Computed values

## Tl2AlH5 (P4/mmm)
HSE12 results
volume per atom: 15.7 Å^3/atom

## LiAlS2 (P-3m1)
AM05 results
volume per atom: 15.8 Å^3/atom